DFT results

[LAK with a full core hole on r2SCAN geometries] amorphous InGaZnO4 generated with a cooling rate of 3 K/ps, O atom (of a hydroxyl; neighbours Zn at 2.01 Å (which has 4 O), In at 2.28 Å (6 O), In at 2.30 Å (5 O); H at 0.987 Å; 0.99 Å from the defect) at interstitial H (charge +1; as a hydroxyl; nearest metals Zn at 2.4 Å, In at 2.6 Å, In at 2.7 Å, Zn at 2.9 Å and Zn at 3.0 Å), broadened by 1 eV, energy scale aligned to the experimental peak of ZnO (remark: such values missed their lab check; a learned potential made the glass): O K-edge absorption onset at a cross section of 0.25 Mb = 533.52 eV, O K-edge XAS intensity-weighted average energy (IWAE, 528–548 eV) = 539.15 eV, energy of the 1st of 3 peaks in the oxygen K-edge X-ray absorption spectrum = 535.2 eV, O K-edge XAS peak position (peak 2 of 3) = 538.3 eV, oxygen K-edge NEXAFS peak position (3rd peak out of 3) = 545.5 eV